First-principles data

DFT-HSE06 gives C substituting for O in m-HfO<sub>2</sub> (O site surrounded by 3 Hf atoms averaging 2.08 Å away, m<sub>tot</sub>(q = +4) = 0 μB, m<sub>tot</sub>(q = +3) = 1 μB, q = +4 not in its ground-state configuration) (remark: it has rearranged away from the named sites; such values missed their lab check) a luminescence band width at 0 K for capture of an electron by the defect with charge +4 of 0.55 eV.